At the PBEsol level, Pt7Ge (space group #225) shows an electronic DOS in a window of about ±0.4 eV centered on the Fermi energy of 0.950 states/eV per atom. According to r2SCAN, a (100) slab of Mg2LaSnGe (around 9 angstroms thick, outermost magnesium swapped out for aluminum) has a workfunction of 3.32 eV. At the r2SCAN level, a P substitutional on C (PC) in PtZnC4N4 (space group #132) (1/16 substitution) shows a lattice parameter a of 5.378 Å, a c-axis lattice parameter of 13.58 Å, a mean nearest-neighbor distance dNN of the dopant site of 1.490 Å and a relative change in mean atomic volume of 1.823 %. According to r2SCAN, a Bi substitutional on Cd (BiCd) in ordered Cd0.25Hg0.75S (space group #31) (1/4 substitution) has a lattice parameter a of 8.477 Å, a b lattice parameter of 7.339 Å, a c-axis lattice parameter of 6.857 Å, a mean distance between the dopant and its 4 nearest neighbours of 2.727 Å and a relative change in mean atomic volume of 2.577 %. At the HSE06 level, In2GaSb3 (space group #12) shows an electronic DOS in a window of about ±0.4 eV centered on the Fermi energy of 0.295 states/eV per atom. At the PBEsol level, the Pd3Te2 (110) surface (space group #63) (d_slab = 7.4 Å) shows a workfunction of 4.68 eV. At the PBEsol+DMFT level, Nb2WVS8 (space group #25) shows a calculated band-gap energy of 0.00 eV. At the PBEsol level, the (001) surface of Ca3Pt4Ga2 (space group C2/m) (16.9 Å film) (remark: doubtful) shows an electronic DOS in a window of about ±0.2 eV centered on the Fermi energy of 0.432 states/eV per atom. At the r2SCAN level, the BaCu2Sb2 (100) surface (space group #129) (d_slab = 6.9 Å) shows a ⟨dNN⟩ of 2.794 Å, a separation of the film's two opposite outermost atomic planes of 4.909 Å and a shortest interatomic contact of 2.566 Å. At the r2SCAN+D3(BJ) level, a neutral Li interstitial (Li_i) in Rb2PtAs2 (space group #15) (30-atom simulation cell) shows a total spin magnetic moment of the cell of 1 μB and a max. atomic spin moment ms of 0.152 μB. According to HSE06, MgCd2ZnS3Te (space group #6) has a calculated band-gap energy of 2.19 eV. At the LDA level, a neutral Ag-site vacancy (VAg) in AgRhF4 (space group #15) (24-atom simulation cell) (remark: doubtful: the moment doesn't fit the electron count, so bands are partly filled on this k-mesh) shows a total spin magnetic moment of the cell of 0.804 μB and a max. atomic spin moment ms of 0.205 μB. At the v2-sregTM level, a neutral Mg-site vacancy (VMg) (site 1 of 3) in Mg9In4 (space group #87) (39-atom simulation cell) shows an electronic DOS in a window of about ±0.4 eV centered on the Fermi energy of 0.402 states/eV per atom. According to r2SCAN, the TiCo (010) surface (space group #62) (d_slab = 10.2 Å) has an electronic DOS in a window of about ±0.2 eV centered on the Fermi energy of 0.721 states/eV per atom. According to HSE06, Cs2RbNbOF5 (space group #107) (remark: doubtful: it includes the strain energy of another functional's geometry) has a formation energy per atom of -2.85 eV per atom. At the r2SCAN level, the HfCoSi (010) surface (space group #62) (d_slab = 7.6 Å) shows an electronic DOS in a window of about ±0.2 eV centered on the Fermi energy of 0.659 states/eV per atom. At the HSE06+D3 level, a neutral Se vacancy (site 2 of 3) in Ga8Se3S5 (space group P3m1) (48-atom cell) shows an average outward relaxation of the first-neighbor shell around the defect of -0.346 Å and a greatest distance moved by any host atom of 0.350 Å. According to PET-OMat-S (machine-learned potential), the (010) surface of VPd6Cu5 (space group Cmmm) (11.7 Å film) has a specific surface energy of 1.48 J/m². According to HSE06, the RuSeTe (100) surface (space group #14) (d_slab = 12.3 Å) has a ⟨dNN⟩ of 2.471 Å, a separation of the film's two opposite outermost atomic planes of 10.43 Å and a shortest interatomic contact of 2.348 Å. According to PBEsol, a neutral As-site vacancy (VAs) in CuCoAs (space group #129) (24-atom supercell, referenced to the pure elements) has a formation energy of 2.01 eV. At the r2SCAN level, a Ga substitutional on Cd (GaCd) (next to 3 S and 1 Se) in Cd6S4SeTe (space group #1) (1/24 substitution) (remark: doubtful: the k-mesh, or the interpolation on it, may be too coarse) shows a mean distance between the dopant and its 4 nearest neighbours of 2.423 Å. At the r2SCAN level, a K substitutional on Ba (KBa) (9-fold site) in BaSi2-type BaGe2 (1/16 substitution) shows a lattice parameter a of 9.116 Å, a b lattice parameter of 6.869 Å, a c-axis lattice parameter of 11.71 Å, a mean distance between the dopant and its 9 nearest neighbours of 3.525 Å and a relative change in mean atomic volume of -0.226 %. According to r2SCAN, Rh substituting for Ti in delta′-Ti2N (space group I41/amd) (1 in 20) has an electronic DOS in a window of about ±0.4 eV centered on the Fermi energy of 0.551 states/eV per atom. According to HSE06, LiNbO2 (space group #194) has a calculated largest gap near EF of 2.445 eV and a calculated HOMO-LUMO gap of 2.445 eV.